Compound  Symmetry  Functional  States at the Fermi level [per eV per atom]
Y12Cu5Sn  Immm  DFT-r2SCAN  0.72
CaNi7O12  Im-3  r²SCAN+U  0.15
Np₂PaRb₃Se₆  C2/m  r²SCAN+rVV10  0.45
SnBiAs2  R3m  r²SCAN+rVV10  0.51
MoTiP₂  Imm2  DFT-r2SCAN  0.12
Fe₂Mo₄N  Fd-3m  DFT-r2SCAN  0.72
Bi₃In₈  C2/m  r²SCAN+rVV10  0.47
Cu₃Pd₂Ti₂  C2/m  DFT-r2SCAN  0.52
ZnPd₂Sc  I4/mmm  DFT-r2SCAN  0.37
ZnNi₂Mg₂  P4/mbm  DFT-r2SCAN  0.63
ZnPt₄Rh₅  Pmmm  DFT-r2SCAN  1.48
MgZn2-type Tc₂Th  -  DFT-r2SCAN  0.74